Calculated properties

With r2SCAN, we obtain for Re at the Ru/TiN coincidence phase boundary, (0001) plane of Ru against the Ti-terminated (111) plane of TiN (area per solute 1.01 nm², supercell with 16:13 surface cells, rotation angle 13.9°, in-plane strains in TiN of 0.3% and 0.3%) (remark: not checked against measurements; an idealized interface, with no sites tried inside the TiN) a segregation energy from a substitutional site in bulk Ru (negative if bound) (most stable site) of -0.06 eV.
Calculations on Ti at the coincidence-site interface formed by Ru(0001) and WC-structure TaN(0001) with N termination (substituting on the most open Ru site, one solute atom per 1.01 nm², matched at 16:13 surface cells, rotated by 13.9°, TaN strained by 2.2% and 2.2%) with r2SCAN (remark: not checked against measurements; an idealized interface, with no sites tried inside the TaN) yield a segregation energy from a substitutional site in bulk Ru (negative if bound) of -0.38 eV.
Calculations on Mg at the (11-24)[1-100] symmetric tilt grain boundary of hcp Ru (solute coverage of one atom per 0.65 nm²) with r2SCAN (remark: this method missed its lab check) yield a segregation energy from a substitutional site in bulk Ru (negative if bound) (most stable site) of -1.04 eV.
Calculations on Zr impurity at the coincidence-matched Ru(0001)/Ta(110) (bcc) heterointerface (0.76 nm² of interface per solute atom, supercell with 6:5 surface cells, rotation angle 19.5°, in-plane strains in Ta of 0.2% and -1.8%) with RPBE (remark: not checked against measurements; an idealized interface, with no sites tried inside the Ta) yield a segregation energy from a substitutional site in bulk Ru (negative if bound) (most stable site) of -0.27 eV.
With RPBE, we obtain for Pd at the coincidence interface between Ru(0001) and β-Si3N4(0001) (area per solute 1.58 nm², supercell with 25:3 surface cells, rotation angle 30°, in-plane strains in Si3N4 of 2.6% and 2.6%) (remark: not checked against measurements; an idealized interface, with no sites tried inside the Si3N4) a segregation energy from a substitutional site in bulk Ru (negative if bound) (most stable site) of -0.83 eV.